Computed values

formula & space group & method & result & measured \\
\hline
CsCuThSe3 & Cmcm & DFT (r2SCAN) & calculated density 5.92 g/cm³; ΔE vs. competing phases -93 meV atom⁻¹; atomisation energy per atom 4.59 eV per atom & - \\
Mn3Pt5Zn2 & P4/m & DFT (r2SCAN) & calculated density 14.55 g/cm³; ΔE vs. competing phases 6 meV atom⁻¹; atomisation energy per atom 4.81 eV per atom; total density of states (TDOS) at E_F 0.22 per eV per atom & - \\
Tl2SnS3 & C2/m & r2SCAN+rVV10 & calculated density 6.60 g/cm³; atomisation energy per atom 3.40 eV per atom & density = 6.34 g/cm³ (monoclinic) \\
Ca4MnO5 & C2/m & r2SCAN+U & calculated density 3.72 g/cm³; ΔE vs. competing phases 16 meV atom⁻¹ & - \\
Np2Tc3Si4 & P2_1/c & DFT (r2SCAN) & calculated density 9.65 g/cm³; atomisation energy per atom 5.78 eV per atom; total density of states (TDOS) at E_F 0.55 per eV per atom & - \\
iron tellurate & Cm & r2SCAN+rVV10 & calculated density 5.75 g/cm³; ΔE vs. competing phases 54 meV atom⁻¹; atomisation energy per atom 4.70 eV per atom & - \\
La3Ru4Cu2Ga9 & Cmmm & DFT (r2SCAN) & calculated density 8.19 g/cm³; atomisation energy per atom 4.38 eV per atom; total density of states (TDOS) at E_F 0.58 per eV per atom & - \\
Y2Cu2CdTe5 & R3m & DFT (r2SCAN) & calculated density 5.93 g/cm³; ΔE vs. competing phases 36 meV atom⁻¹; atomisation energy per atom 3.79 eV per atom & - \\
Mn5Co8Al3 & R-3m & DFT (r2SCAN) & calculated density 7.37 g/cm³; atomisation energy per atom 4.34 eV per atom; total density of states (TDOS) at E_F 0.37 per eV per atom & - \\
BiAl2I7 & P2_1/m & r2SCAN+D4 & calculated density 4.47 g/cm³; ΔE vs. competing phases 63 meV atom⁻¹ & - \\
TaWB4 & P-6m2 & DFT (r2SCAN) & calculated density 11.34 g/cm³; atomisation energy per atom 7.11 eV per atom; total density of states (TDOS) at E_F 0.48 per eV per atom & - \\
Cs3SeF & Pm-3m & r2SCAN+rVV10 & calculated density 4.58 g/cm³; ΔE vs. competing phases 13 meV atom⁻¹; atomisation energy per atom 3.13 eV per atom & - \\